DFT results

ZrCpCl2 adsorbed on Si-terminated ZrSi2(021) (axes c < a < b)
functional: rev-vdW-DF2
shortest Zr–Si bond length between adsorbate and surface: 2.73 Å
minimum Zr(ads)-Zr(surf) bond distance: 3.56 Å
shortest Cl–Zr bond length between adsorbate and surface: 2.68 Å
longest intra-adsorbate Zr-C bond length: 2.51 Å
C–C bond length in the adsorbate: 1.42 Å
Zr-Cl bond length of the adsorbed species: 2.55 Å

ZrCl4 adsorbed on the clean Si-Co-Si-terminated CoSi2(111) surface, coverage 0.91 per nm², intact
functional: r2SCAN+rVV10
remark: at best metastable, as a reacted form is lower in r2SCAN+rVV10
shortest bond from adsorbate Zr to surface Si: 3.01 Å
shortest bond from adsorbate Zr to surface Co: 2.63 Å
shortest bond from adsorbate Cl to surface Si: 2.31 Å
largest change in Zr–Cl bond distance upon adsorption: 0.240 Å

Zr(NEtMe)4 adsorbed on bare C54-TiSi2(001), coverage 0.64 per nm², intact
functional: r2SCAN+rVV10
remark: the thin slab distorts; the surface is metastable, as it has a lower form; a bond of the surface opens
shortest bond from adsorbate Zr to surface Si: 2.70 Å
shortest bond from adsorbate N to surface Ti: 2.16 Å
largest change in Zr–N bond distance upon adsorption: 0.250 Å
largest change in C–N bond distance upon adsorption: 0.046 Å
largest change in C–H bond distance upon adsorption: -0.015 Å